Al₃HfSi in Pmmn, no. 59, compare: mixture / BEEF-vdW against the same mixture relaxed again / ΔE vs. competing-phase mixture (BEEF-vdW) 20 meV/atom
LaCmAu₂ in P2₁/m, no. 11, compare: mixture / BEEF-vdW against the same mixture relaxed again / ΔE vs. competing-phase mixture (BEEF-vdW) 3 meV/atom
LaAl3Te6 in C2/c, compare: mixture / BEEF-vdW against the same mixture relaxed again / ΔE vs. competing-phase mixture (BEEF-vdW) 15 meV/atom
CuMgAlTe3 in C2221, compare: mixture / BEEF-vdW against the same mixture relaxed again / ΔE vs. competing-phase mixture (BEEF-vdW) 17 meV/atom
Cu₃TiSi₃ in Amm2, no. 38, compare: mixture / BEEF-vdW against the same mixture relaxed again / ΔE vs. competing-phase mixture (BEEF-vdW) 42 meV/atom
Ti3NbGe2 in Pmm2, compare: mixture / BEEF-vdW against the same mixture relaxed again / ΔE vs. competing-phase mixture (BEEF-vdW) 1 meV/atom
Ba3O2(O2) in C2/m, compare: mixture / BEEF-vdW against the same mixture relaxed again / ΔE vs. competing-phase mixture (BEEF-vdW) 3 meV/atom
Ca3Zn2S5 in Pnma, compare: mixture / BEEF-vdW against the same mixture relaxed again / ΔE vs. competing-phase mixture (BEEF-vdW) 51 meV/atom
IrRu₂O₅ in C2/c, no. 15, compare: mixture / BEEF-vdW against the same mixture relaxed again / ΔE vs. competing-phase mixture (BEEF-vdW) 172 meV/atom
Rb2KI2 in P4/nmm, compare: mixture / BEEF-vdW against the same mixture relaxed again (remark: relaxed again to a volume 9% larger than its try's) / ΔE vs. competing-phase mixture (BEEF-vdW) 33 meV/atom
Hf₄S₅ in Cm, no. 8, compare: mixture / BEEF-vdW against the same mixture relaxed again / ΔE vs. competing-phase mixture (BEEF-vdW) 0.0 meV/atom
Y2TiN2 in I4/mmm, compare: mixture / BEEF-vdW against the same mixture relaxed again / ΔE vs. competing-phase mixture (BEEF-vdW) 61 meV/atom
RuSnPd₂Te₆ in P2/m, no. 10, compare: mixture / BEEF-vdW against the same mixture relaxed again / ΔE vs. competing-phase mixture (BEEF-vdW) 26 meV/atom
Ir2WO7 in P-1, compare: mixture / BEEF-vdW against the same mixture relaxed again / ΔE vs. competing-phase mixture (BEEF-vdW) 88 meV/atom
Pd₃Ru₂Sb₅ in Pnma, no. 62, compare: mixture / BEEF-vdW against the same mixture relaxed again / ΔE vs. competing-phase mixture (BEEF-vdW) 17 meV/atom
RuCuO₃ in P1̄, no. 2, compare: mixture / BEEF-vdW against the same mixture relaxed again / ΔE vs. competing-phase mixture (BEEF-vdW) 48 meV/atom